Simulation summary

Crystal, Symmetry, System, Theory, Remark, Result
In2Ga3As5, "Imm2, #44", (001)-plane biaxial strain: +2%, PBEsol, -, "energy relative to the unstrained cell 5.302 meV/atom; mean in-plane stress, positive in tension 1.730 GPa"
RuRh8, "I4/mmm, #139", "(001) in-plane biaxial strain of +2%, no out-of-plane cell relaxation", PET-OMAD-S (machine-learned potential), -, "energy relative to the unstrained cell 21.45 meV/atom; mean in-plane stress, positive in tension 12.31 GPa"
Ta2Mo9, "C2/m, #12", shear strain of +1.5% between the [001] and [010] directions, EAM (force field), -, energy relative to the unstrained cell 1.218 meV/atom; shear stress 1.630 GPa
HfScCu2Si2, "P21/m, #11", (100)-plane biaxial strain: -1.2%, PET-OMAD-S (machine-learned potential), -, "energy relative to the unstrained cell 3.405 meV/atom; mean in-plane stress, positive in tension -3.001 GPa"
wurtzite GeC, P63mc, -1.5% biaxial strain in the (0001) plane, PBEsol, -, "energy relative to the unstrained cell 8.670 meV/atom; mean in-plane stress, positive in tension -7.955 GPa"
InAlS3, "R3c, #161", (0001)-plane biaxial strain: -1%, WC, -, "energy relative to the unstrained cell 2.392 meV/atom; mean in-plane stress, positive in tension -1.939 GPa"
Ta2RuPt, "Cmmm, #65", -1.6% strain applied along the [001] axis, MACE-MPA-0 (machine-learned potential), doubtful, "energy relative to the unstrained cell 1.800 meV/atom; uniaxial stress, positive in tension -2.144 GPa"
BaSrZr2O6, "Imm2, #44", -2% strain applied along the [100] axis, PET-MAD-S 1.6 (machine-learned potential), -, "energy relative to the unstrained cell 4.167 meV/atom; uniaxial stress, positive in tension -4.642 GPa"
B2NSb, -, "atomically thin sheet, under an in-plane biaxial strain of +2.25%", LDA, -, "energy relative to the unstrained cell 10.89 meV/atom; mean in-plane stress, positive in tension 2.284 N/m"
Cu2ZnSnSe4, "I-42m, #121", shear strain of +2.25% between the [110] and [001] directions, SG4, -, energy relative to the unstrained cell 1.184 meV/atom; shear stress 0.746 GPa
Si8C2SnGe5, "Fmm2, #42", shear strain of +2.25% between the [100] and [010] directions, PET-OMat-S (machine-learned potential), -, energy relative to the unstrained cell 1.299 meV/atom; shear stress 0.925 GPa
BaSrRh2O6, "P3m1, #156", (0001)-plane biaxial strain: +3.6%, PET-OMat-S (machine-learned potential), -, "energy relative to the unstrained cell 14.51 meV/atom; mean in-plane stress, positive in tension 3.951 GPa"
NbW, Amm2, "+1.6% uniaxial strain along [001], other dimensions held", MACE-MPA-0 (machine-learned potential), -, "energy relative to the unstrained cell 4.827 meV/atom; uniaxial stress, positive in tension 5.596 GPa"
Cd4Zn4Se7Te, P3m1, +2.25% shear strain between [11-20] and [0001], PBEsol, -, energy relative to the unstrained cell 0.608 meV/atom; shear stress 0.337 GPa
Ti5MoCo4, "P4/mmm, #123", "(001) in-plane biaxial strain of +2.25%, no out-of-plane cell relaxation", EAM (force field), -, "energy relative to the unstrained cell 12.53 meV/atom; mean in-plane stress, positive in tension 5.809 GPa"
Au2AgIn2Sn, "R3m, #160", (0001)-plane biaxial strain: -1.2%, r2SCAN, doubtful, energy relative to the unstrained cell 1.897 meV/atom